According to HSE06@PBE, a (11-20) slab of RbAsF6 (rubidium hexafluoroarsenate) (space group R-3) (11.4 Å thick film) has an IP of 11.24 eV.